Task: estimate the r²SCAN result for tetragonal Ba2MnPt4Ga3 intermetallic [P-4m2].
Answer: (ρλ)_max (worst transport axis) 27.6 ×10⁻¹⁶ Ω m²

Task: estimate the r²SCAN result for Ca3Ga4Ge2 [C2/m].
Answer: (ρλ)_max (worst transport axis) 48.3 ×10⁻¹⁶ Ω m²

Task: estimate the r²SCAN result for rhombohedral HfTi2Fe9 intermetallic [R-3m].
Answer: (ρλ)_max (worst transport axis) 25.2 ×10⁻¹⁶ Ω m² and current spin polarisation P 16 %

Q: What does r²SCAN+rVV10 give for Ra2NiSb2 [C2/m]?
A: The (ρλ)_max (worst transport axis) is 152 ×10⁻¹⁶ Ω m².

Task: estimate the r²SCAN result for tetragonal WCo2Ni intermetallic [P4/mmm].
Answer: (ρλ)_max (worst transport axis) 25.3 ×10⁻¹⁶ Ω m²

Q: What does r²SCAN give for orthorhombic Ba2Au3Al intermetallic [Pmm2]?
A: The (ρλ)_max (worst transport axis) is 22.1 ×10⁻¹⁶ Ω m².

Q: What does r²SCAN give for tetragonal tungsten ruthenium aluminum boride W2Ru5AlB2 [P4/mbm]?
A: The (ρλ)_max (worst transport axis) is 76.9 ×10⁻¹⁶ Ω m².

Q: What does r²SCAN give for rhombohedral Sc4Ru2CuAl intermetallic [R-3m]?
A: The (ρλ)_max (worst transport axis) is 15.8 ×10⁻¹⁶ Ω m².

Task: estimate the r²SCAN result for orthorhombic As4 Se1 Y5 [Immm].
Answer: (ρλ)_max (worst transport axis) 42.6 ×10⁻¹⁶ Ω m²

Task: estimate the r²SCAN result for Ta3SiN [Cmcm].
Answer: (ρλ)_max (worst transport axis) 36.3 ×10⁻¹⁶ Ω m²

Q: What does r²SCAN give for tetragonal Lu2HfIr3 intermetallic [P4/mmm]?
A: The (ρλ)_max (worst transport axis) is 30.4 ×10⁻¹⁶ Ω m².

Task: estimate the r²SCAN result for orthorhombic scandium ruthenium carbide Sc3RuC4 [Immm].
Answer: (ρλ)_max (worst transport axis) 68.0 ×10⁻¹⁶ Ω m²